First-principles data

Formula & Theory & Remark & Bond dissociation energy at 0 K [eV] \\
\hline
loss of NH2 from RuF3(NH2) to give RuF3 in the gas phase & B2GP-PLYP-D3(BJ)//ωB97X-D3(BJ) & not checked against measurements; a ground state's spin is unsure & 2.40 \\
splitting of a free TiF$_4$(OH$_2$) molecule into neutral TiF$_3$(OH$_2$) and F fragments & ωB97M-V//ωB97X-D3(BJ) & not checked against measurements & 5.31 \\
the gas-phase dissociation MoO2HCl → Mo(O)HCl + O & ωB97M-V//ωB97X-D3(BJ) & not checked against measurements; unsure, as CCSD(T) disagrees & 6.03 \\
gas-phase dissociation GeMe2Br → GeMeBr + CH3 & CCSD(T)//ωB97X-D3(BJ) & not checked against measurements & 1.71 \\